Bismuth incorporated on the titanium sublattice in anatase (TiO2) (charge 0, spin 1/2, about D2d symmetry, nucleus: Ti with 6 O at 1.89 to 2.04 Å, 3.85 Å from the atom with the most spin, mean of 4 alike) was studied in HSE06 (remark: this charge is never the stable one), where its N_d↑ − N_d↓ in the atom's PAW sphere equals 0.019 electrons.